Within vdW-DF2, alpha-SnSe (Pnma) is found to have a mh* (harmonic average over directions) of 0.350 m₀. As measured, SnSe (Pnma) has a hole mass of 0.15 m_e (orthorhombic, density-of-states).
TiNBr (R-3m) (-0.75% biaxial strain in the (0001) plane) was studied in rev-vdW-DF2, where its mh* (harmonic average over directions) equals 0.940 m₀, its energy relative to the unstrained structure equals 1.374 meV/atom and its half-trace of the in-plane stress tensor (compression negative) equals -1.752 GPa.
trigonal YScCu₂O₄ (P3̄m1, No. 164) was studied in r2SCAN (remark: doubtful), where its mh* (harmonic average over directions) equals 4.884 m₀.
monoclinic Bi₄STe₅ (Cm, No. 8) (+1.5% shear, axes [010] and [001]) was studied in r2SCAN+D3(BJ), where its mh* (harmonic average over directions) equals 0.186 m₀, its energy relative to the unstrained structure equals 0.596 meV/atom and its shear stress component equals 0.381 GPa.
orthorhombic NaAgSe (Cmme, No. 67) (using the NaAgS cell parameters) was studied in r2SCAN, where its mh* (harmonic average over directions) equals 0.774 m₀.
monoclinic C₆H₇N₃O₃ (P2₁/c, No. 14) was studied in N12 (remark: doubtful), where its mh* (harmonic average over directions) equals 5.578 m₀.
monoclinic Rb₂SrCaAsP (Pm, No. 6) (-1.5% [100] uniaxial strain) was studied in PBEsol, where its mh* (harmonic average over directions) equals 0.915 m₀, its energy relative to the unstrained structure equals 0.669 meV/atom and its applied uniaxial stress (σ > 0 for tension) equals -0.389 GPa.
gamma-TeO₂ (P2₁2₁2₁, No. 19) (-1% [001] uniaxial strain) was studied in rVV10 (remark: doubtful: it relaxed to a cell whose proportions differ from the given one's by over 8%), where its mh* (harmonic average over directions) equals 2.335 m₀, its energy relative to the unstrained structure equals 0.177 meV/atom and its applied uniaxial stress (σ > 0 for tension) equals -0.386 GPa.
monoclinic Mo₃Si₅Ge (C2, No. 5) was studied in HSE12 (remark: doubtful), where its mh* (harmonic average over directions) equals 0.478 m₀.
Within MGGAC, trigonal AuScSe₂ (P3m1, No. 156) is found to have a mh* (harmonic average over directions) of 0.567 m₀.
monoclinic CBr₄ (C2/c, No. 15) (at 8 GPa) was studied in rVV10, where its mh* (harmonic average over directions) equals 1.970 m₀.
Within r2SCAN+D3(BJ), monoclinic C₁₈H₁₆S₂ (P2₁/c, No. 14) (at 3 GPa) (remark: doubtful: two programs disagree under rVV10) is found to have a mh* (harmonic average over directions) of 2.783 m₀.
Within r2SCAN, ilmenite-type ZnSiO3 (R-3) (+2.4% uniaxial strain along [0001]) (remark: doubtful) is found to have a mh* (harmonic average over directions) of 2.594 m₀.
orthorhombic KCaClBr₂ (Cmcm, No. 63) was studied in PBEsol, where its mh* (harmonic average over directions) equals 1.262 m₀, its Voigt–Reuss–Hill shear modulus equals 11.14 GPa, its Young's modulus (Voigt–Reuss–Hill average) equals 28.63 GPa, its Poisson's ratio (Voigt–Reuss–Hill average) equals 0.286 and its longitudinal sound velocity vl (polycrystalline) equals 3.475 km/s.
rhombohedral CdSiBr₆ (R3̄, No. 148) was studied in AM05 (remark: doubtful), where its mh* (harmonic average over directions) equals 1.310 m₀.
Within LAK, CuSiBiS (R3m) is found to have a mh* (harmonic average over directions) of 0.192 m₀ and a median of the energy distribution of optical transitions of 3.342 eV.
tetragonal Hg₂SiTe₄ (I4̄2m, No. 121) was studied in PBEsol, where its mh* (harmonic average over directions) equals 0.151 m₀, its Voigt–Reuss–Hill shear modulus equals 12.64 GPa, its Young's modulus (Voigt–Reuss–Hill average) equals 32.59 GPa, its C11 equals 40.95 GPa and its C12 equals 14.06 GPa.
Within r2SCAN+D3(BJ), monoclinic C₃Cl₃N₃ (C2/c, No. 15) (at 4 GPa) is found to have a mh* (harmonic average over directions) of 1.371 m₀.
Within HSE06, 2H delafossite AgAlO₂ (+4.5% shear, axes [0001] and [112̄0]) (remark: doubtful: two programs disagree under PBEsol) is found to have a mh* (harmonic average over directions) of 5.439 m₀.
orthorhombic CaSn₂Se₃ (Immm, No. 71) was studied in SCAN, where its mh* (harmonic average over directions) equals 0.134 m₀.
Within TASK, monoclinic Ag₂N₂C₂SO (Pm, No. 6) (remark: doubtful) is found to have a mh* (harmonic average over directions) of 0.795 m₀.
tetragonal LiCd₂GaS₄ (I4̄, No. 82) (+4.5% (001) biaxial strain, out-of-plane dimension fixed) was studied in PBEsol+D3(BJ), where its mh* (harmonic average over directions) equals 0.524 m₀.
Within PBEsol, orthorhombic Bi₂GeO₅ (Cmc2₁, No. 36) (biaxially strained by -1% in the (100) plane) is found to have a mh* (harmonic average over directions) of 1.491 m₀, an energy relative to the unstrained structure of 1.246 meV/atom and a half-trace of the in-plane stress tensor (compression negative) of -1.131 GPa.
triclinic C₁₈H₁₂F₄ (P1̄, No. 2) (+1% [010] uniaxial strain) was studied in r2SCAN+D3(BJ) (remark: doubtful), where its mh* (harmonic average over directions) equals 0.596 m₀.